| compound | symmetry | case | theory | remark | result | experimental value |
|---|---|---|---|---|---|---|
| Ti3Ir2PdZnIn2 | Amm2 | - | PBEsol | - | atomic volume 16.1 Å³/atom | - |
| NbTa4PtAl2 | Pm | - | r2SCAN+SOC | - | formation energy per atom -0.37 eV per atom | - |
| Mg2Zn2S2TeSe | Pm | same cell size and shape as Mg2Cd2S2TeSe | r2SCAN | - | calculated Eg 1.42 eV | - |
| MgZn6Te7 | R3m | +2.25% biaxial strain in the (11-20) plane, other dimensions held | r2SCAN | - | nearest-neighbor distance averaged over all atoms 2.695 Å; minimum distance from Mg to its nearest neighbors 2.765 Å; largest Mg–ligand distance in the first coordination shell 2.865 Å | - |
| Mg2Sc6O | Fm-3m | under biaxial strain of -3.6% in the (001) plane, other dimensions fixed | LDA | - | mean density of states in a window of roughly ±0.2 eV centred on EF 1.125 states/eV per atom | - |
| V3FeAl2C2 | P3m1 | -2% equibiaxial strain in (0001) | PBEsol | - | total magnetic moment per atom 0.20 μB/atom | - |
| Lu2Sc3GaN6 | Pm | - | PET-OMAD-S (machine-learned potential) | - | compression modulus 194 GPa | - |
| NiAs-type BaO | - | - | HSE06 | - | single-crystal elastic constant C33 173.6 GPa; single-crystal elastic constant C44 22.05 GPa; ν (Hill average) 0.321; speed of sound (longitudinal, polycrystalline) 4.244 km s⁻¹; polycrystalline shear wave velocity 2.181 km s⁻¹; Debye temperature from elastic constants 266.1 K | BaO (rock salt, Fm-3m): Poisson's ratio = 0.297 (298 K, adiabatic, Hill average of single-crystal constants, ultrasonic pulse), longitudinal speed of sound = 4.489 km/s (280 K, adiabatic, Hill average of single-crystal constants, ultrasonic pulse), transverse speed of sound = 2.476 km/s (296 K, adiabatic, Hill average of single-crystal constants, ultrasonic pulse), Debye temperature = 291.6 K (298 K, from elastic constants, Hill average of single-crystal constants) |
| CoPtIr2Si5 | P3m1 | - | r2SCAN | - | crystallographic density Dx 9.729 g/cm³; nearest-neighbor distance averaged over all atoms 2.358 Å; lattice parameter along the a axis 3.851 Å; c lattice constant 10.35 Å; ⟨dNN⟩ (Ir site, 8-fold coordination) 2.482 Å | - |
| LiAg2MoO3F3 | R3 | - | HSE06 | - | atomic volume 13.6 Å³/atom | - |
| Mg2AgF5 | Cmcm | -2% biaxial strain in the (001) plane | PBEsol | - | atomic volume 12.2 Å³/atom | - |
| CrPt7 | I4/mmm | [001] axis strained uniaxially by +3% | r2SCAN | doubtful | elastic strain energy 8.165 meV per atom | - |
| wurtzite GaAs | - | +1.8% [0001]/[1-100] shear strain | TPSSh | - | calculated Eg 1.16 eV | unstrained GaAs (phase not stated): band gap = 1.43 eV (near room temperature) |
| FePtPd3Ir3 | Pmm2 | - | SevenNet-0 (machine-learned potential) | - | compression modulus 205 GPa | - |
| YTaN2O | P4mm | - | LDA | doubtful: it relaxed to a cell whose proportions differ from the given one's by over 8% | hole effective mass (harmonic mean over directions) 0.396 m_e | - |
| Cu5Al2 | I4/mmm | under 2.5 GPa pressure | r2SCAN | - | lattice parameter along the a axis 2.968 Å; c lattice constant 19.09 Å; crystallographic density Dx 7.338 g/cm³; nearest-neighbor distance averaged over all atoms 2.496 Å; ⟨dNN⟩ (Cu site, 14-fold coordination) 2.666 Å | - |
| Ti3Nb3Ge4 | Amm2 | +2% biaxial strain in the (001) plane | BEEF-vdW | - | atomic volume 16.9 Å³/atom | - |
| Hg3RbK2Bi2 | P3m1 | - | HSE06 | - | calculated Eg 0.00 eV | - |
| LaSb | P63/mmc | - | rSCAN | doubtful: the gap is so narrow that the bands may be crossed or inverted | calculated minimum direct band gap 0.511 eV | - |
| La3PtPd8 | R-3m | - | r2SCAN+SOC | - | mean density of states in a window of roughly ±0.4 eV centred on EF 0.505 states/eV per atom | - |
| C6H2B2F2Se4 | P-1 | - | rVV10 | without LO-TO splitting | top zone-centre optical mode 3076 1/cm | - |
| TiNbZn4 | F-43m | under biaxial strain of -4.5% in the (001) plane, other dimensions fixed | r2SCAN | - | mean density of states in a window of roughly ±0.2 eV centred on EF 0.921 states/eV per atom; elastic strain energy 71.84 meV per atom; average in-plane stress (σxx + σyy)/2 (tensile > 0) -18.88 GPa | - |
| HfFe2 | Fd-3m | FM configuration | WC | - | total magnetic moment per atom 1.03 μB/atom | HfFe2 (MgCu2 type, Fd-3m): saturation moment per atom = 0.973 μB |
| C6H4Br2O2S | Pc | - | rVV10 | - | compression modulus 14 GPa | - |